r²SCAN+D4 gives AuBTe2 [Ibam] a mass density of 7.89 g/cm^3, a decomposition energy ΔEd (compound minus competing phases) of 179 meV atom⁻¹ and an electronic DOS g(EF) of 0.01 per eV per atom.

r2SCAN gives PdNa2H5 [P4/mmm] a mass density of 2.81 g/cm^3, a decomposition energy ΔEd (compound minus competing phases) of 19 meV atom⁻¹, a cohesive energy of 2.50 eV/atom and an electronic DOS g(EF) of 0.07 per eV per atom.

r²SCAN+rVV10 gives GeBr2 [P-3m1] a mass density of 4.43 g/cm^3, a decomposition energy ΔEd (compound minus competing phases) of 15 meV atom⁻¹ and a cohesive energy of 2.89 eV/atom.

r²SCAN+rVV10 gives Lu2CaTe2Br4 [C2/m] a mass density of 5.38 g/cm^3, a decomposition energy ΔEd (compound minus competing phases) of 28 meV atom⁻¹ and a cohesive energy of 4.40 eV/atom.

r²SCAN+D4 predicts that TaSeS [P3m1] has a mass density of 7.67 g/cm^3, a decomposition energy ΔEd (compound minus competing phases) of 29 meV atom⁻¹ and an electronic DOS g(EF) of 0.53 per eV per atom.

PBE gives YCd2 [I4/mmm] a mass density of 7.05 g/cm^3, a decomposition energy ΔEd (compound minus competing phases) of 91 meV atom⁻¹, a cohesive energy of 2.15 eV/atom and an electronic DOS g(EF) of 0.71 per eV per atom.

r²SCAN+rVV10 gives monoclinic NaSbS2 [C2/c] a mass density of 3.67 g/cm^3, a decomposition energy ΔEd (compound minus competing phases) of -59 meV atom⁻¹ and a cohesive energy of 3.33 eV/atom. Experimentally, NaSbS2 (β, NaCl type, high-temperature modification, Fm-3m) has a density of 3.6 g/cm³ (X-ray density).

r2SCAN gives LiTlPb2 [P4/mmm] a mass density of 9.53 g/cm^3, a cohesive energy of 2.44 eV/atom and an electronic DOS g(EF) of 0.517 per eV per atom.

r2SCAN predicts that ZnLaSbO [P4/nmm] has a mass density of 6.62 g/cm^3, a decomposition energy ΔEd (compound minus competing phases) of -80 meV atom⁻¹ and a cohesive energy of 4.64 eV/atom.

r2SCAN predicts that Pb2SrSb2 [P-3m1] has a mass density of 6.72 g/cm^3, a decomposition energy ΔEd (compound minus competing phases) of 18 meV atom⁻¹ and a cohesive energy of 3.06 eV/atom.

r²SCAN+U gives FeAgK2F6 [Fm-3m] a mass density of 3.75 g/cm^3 and a decomposition energy ΔEd (compound minus competing phases) of 17 meV atom⁻¹.

r2SCAN gives VTiSi4 [F222] a mass density of 4.43 g/cm^3, a decomposition energy ΔEd (compound minus competing phases) of 29 meV atom⁻¹, a cohesive energy of 5.15 eV/atom and an electronic DOS g(EF) of 0.31 per eV per atom.

r²SCAN+rVV10 gives BaPoI [P4/nmm] a mass density of 6.55 g/cm^3, a decomposition energy ΔEd (compound minus competing phases) of -9 meV atom⁻¹, a cohesive energy of 3.72 eV/atom and an electronic DOS g(EF) of 0.16 per eV per atom.

r2SCAN predicts that Ta2Ti [P-3m1] has a mass density of 12.78 g/cm^3, a cohesive energy of 6.81 eV/atom and an electronic DOS g(EF) of 1.272 per eV per atom.

r2SCAN predicts that Ca3CCl [Pm-3m] has a mass density of 2.14 g/cm^3 and an electronic DOS g(EF) of 0.48 per eV per atom.

r2SCAN gives Ti2LaO5F [Cm] a mass density of 4.59 g/cm^3, a decomposition energy ΔEd (compound minus competing phases) of 35 meV atom⁻¹ and a cohesive energy of 6.75 eV/atom.

PBEsol predicts that GaCu2Sr [R-3m] has a mass density of 5.83 g/cm^3 and an electronic DOS g(EF) of 0.47 per eV per atom.

PBEsol predicts that MgNaKGeO4 [I-4] has a mass density of 3.30 g/cm^3.

r2SCAN gives NbTlS2 [P63/mmc] a mass density of 6.69 g/cm^3, a decomposition energy ΔEd (compound minus competing phases) of 35 meV atom⁻¹, a cohesive energy of 4.63 eV/atom and an electronic DOS g(EF) of 0.48 per eV per atom.

r2SCAN gives Dy2PbSi2S8 [C2/c] a mass density of 4.74 g/cm^3 and a decomposition energy ΔEd (compound minus competing phases) of 9 meV atom⁻¹. In the lab, Dy2PbSi2S8 (R-3c) shows a density of 4.777 g/cm³ (powder, calculated from X-ray cell).

r2SCAN gives Sc2Li3Na3F12 garnet a mass density of 2.78 g/cm^3, a decomposition energy ΔEd (compound minus competing phases) of -4 meV atom⁻¹ and a cohesive energy of 4.90 eV/atom.

optB86b-vdW gives TlGe3TeI5 [Pm] a mass density of 5.50 g/cm^3 and a decomposition energy ΔEd (compound minus competing phases) of 69 meV atom⁻¹.

PBEsol gives Bi2PbTe2 [P-3m1] a mass density of 8.68 g/cm^3 and an electronic DOS g(EF) of 0.03 per eV per atom.

optB88-vdW gives Pb2IBr2Cl [Pmc21] a mass density of 6.46 g/cm^3.